First-principles data

[optB88-vdW//rev-vdW-DF2] O elimination from cyclo[CH(O)CHCHCHCHCH]* to give C6H6* and O* on the (10-11) facet of Ru (remark: the same calculation in rev-vdW-DF2 missed its lab check): forward activation barrier from the adsorbed reactant = 0.45 eV
[optB88-vdW//rev-vdW-DF2] bond-breaking step MoCl5* → MoCl4* + Cl* on hydrogen-precovered molybdenum (110), 5.3 H nm⁻², in-plane cell area 1.12 nm² (remark: the same calculation in rev-vdW-DF2 missed its lab check on clean surfaces' barriers; it may split as it lands; further bonds break past the saddle; the top lies below the separated reactants or products): forward activation barrier from the adsorbed reactant = -0.01 eV